With r²SCAN, we obtain for a (101̄1)-oriented surface of intermetallic Hf₃ZrNb₂Al₂ (space group P6̄m2) an E_surf of 1.80 J/m2.